First-principles data

Calculations on nitrogen at the oxygen position neighboring silicon at the indium position in bixbyite In2O3 (in its lowest form at each charge) with HSE06 (remark: an unsure charge correction; not checked against measurements) yield a V_rel (q = +3, EF = VBM) of 0.2 Å^3 and a V_rel (q = +3, EF = CBM) of 18.1 Å^3. With r²SCAN, we obtain for lanthanum at the zirconium position neighboring a vacant oxygen site in tetragonal ZrSiO4 (No. 141) (in its lowest form at each charge) (remark: not checked against measurements) a V_rel (q = -2, EF = VBM) of 14.8 Å^3 and a V_rel (q = -2, EF = CBM) of 6.0 Å^3. With HSE06, we obtain for aluminum at the hafnium position neighboring tantalum at the hafnium position in HfZrO4 (No. 7) (an ordered alloy, in its lowest form at each charge) (remark: not checked against measurements) a V_rel (q = -1, EF = VBM) of -3.7 Å^3 and a V_rel (q = -1, EF = CBM) of -5.4 Å^3. Calculations on F on O's site next to Ge on La's site in hexagonal La2O3 (P-3m1) (in its lowest form at each charge) with r²SCAN (remark: not checked against measurements) yield a V_rel (q = +2, EF = VBM) of 1.3 Å^3, a V_rel (q = +2, EF = CBM) of 1.9 Å^3, a slope of defect formation energy vs. (001) biaxial tensile strain, charge state +2, Fermi level at VBM of 238 meV/%, a lowest slope of formation energy vs. tensile strain among defect orientations, uniaxial stress along [100], charge +2, Fermi level at the valence band maximum of 17 meV/% and a maximum strain derivative of the defect formation energy over orientations, uniaxial tension along [100], charge state +2, Fermi level at the VBM of 60 meV/%. With DD-r2SCAN, we obtain for carbon at the boron position neighboring carbon at the nitrogen position in cubic BN (in its lowest form at each charge) (remark: not checked against measurements) a relaxation volume in charge state 0 of 0.2 Å^3, a rate of change of formation energy with (001) in-plane biaxial tensile strain at charge 0 of -9 meV/%, a rate of change of the formation energy with uniaxial-stress tensile strain along [110], q = 0, lowest value over orientations of -5 meV/% and a strain derivative of the defect formation energy for uniaxial stress along [110] (tensile strain positive), charge state 0, maximum over defect orientations of -3 meV/%. With HSE06, we obtain for Hf on Ga's site next to Zn on Ga's site in beta-Ga2O3 (C2/m) (in its lowest form at each charge) (remark: not checked against measurements) a relaxation volume in charge state 0 of 11.7 Å^3, a rate of change of formation energy with (001) in-plane biaxial tensile strain at charge 0 of -180 meV/% and a strain derivative of the defect formation energy under uniaxial tension along [100], charge state 0 of -41 meV/%. Calculations on S on Si's site next to a vacancy of Si in diamond cubic Si (Fd-3m) (in its lowest form at each charge) with r²SCAN (remark: the spin is unsure) yield a relaxation volume in charge state 0 of -21.8 Å^3, a minimum dE_f/dε over defect orientations for biaxial tensile strain in the (001) plane, charge state 0 of 74 meV/%, an upper bound over defect orientations of the formation energy change per unit tensile biaxial strain in the (001) plane, defect charge 0 of 213 meV/%, a rate of change of the formation energy with uniaxial-stress tensile strain along [110], q = 0, lowest value over orientations of 3 meV/% and a strain derivative of the defect formation energy for uniaxial stress along [110] (tensile strain positive), charge state 0, maximum over defect orientations of 196 meV/%. With r²SCAN, we obtain for Nb on Hf's site next to interstitial H in monoclinic HfO2 (P21/c) (in its lowest form at each charge) (remark: not checked against measurements) a relaxation volume in charge state 0 of -1.4 Å^3, a rate of change of formation energy with (001) in-plane biaxial tensile strain at charge 0 of -25 meV/% and a strain derivative of the defect formation energy under uniaxial tension along [100], charge state 0 of 1 meV/%. Calculations on Zn on Sc's site next to a vacancy of Sc in cubic Sc2O3 (Ia-3) (in the lowest form on its migration path) with PBEsol (remark: the pair may not be bound; a rival form or path lies close; not checked against measurements) yield a V_rel (q = -4, EF = VBM) of 11.8 Å^3 and a V_rel (q = -4, EF = CBM) of 7.9 Å^3. With r²SCAN, we obtain for phosphorus diffusing interstitially in orthorhombic RhSi (No. 62) (at rest P takes a site of Si and pushes that atom out, at the highest saddle for diffusion in three dimensions, P next to 4 Si and 6 Rh, host Si displaced off the lattice sites) (remark: rough, from a coarse k-mesh) a V_rel of 15.5 Å^3. Calculations on scandium at the aluminum position neighboring a vacant aluminum site in θ-Al2O3 (No. 12) (in the lowest form on its migration path) with PBEsol (remark: a rival form or path lies close; not checked against measurements) yield a V_rel (q = -3, EF = VBM) of 5.8 Å^3 and a V_rel (q = -3, EF = CBM) of -15.8 Å^3. With r²SCAN, we obtain for beryllium at the aluminum position neighboring hafnium at the aluminum position in wurtzite AlN (in its lowest form at each charge) (remark: not checked against measurements) a V_rel (q = +1, EF = VBM) of 6.1 Å^3, a V_rel (q = +1, EF = CBM) of 12.8 Å^3, a slope of defect formation energy vs. (001) biaxial tensile strain, charge state +1, Fermi level at VBM of -36 meV/%, a lowest slope of formation energy vs. tensile strain among defect orientations, uniaxial stress along [100], charge +1, Fermi level at the valence band maximum of -15 meV/% and a maximum strain derivative of the defect formation energy over orientations, uniaxial tension along [100], charge state +1, Fermi level at the VBM of -11 meV/%.